First-principles data

r²SCAN on r²SCAN+rVV10 geometries predicts that a free-standing (-111) slab of monoclinic (P21/c) HfO2 with 6 cation layers (bare, doped with 1 Zr for Hf per 44 Å² cell, dopants in the outermost cation layer) (remark: the same calculation in r2SCAN+rVV10 missed its lab check) has a segregation energy from the film's middle (negative if favorable) of -0.151 eV per Zr.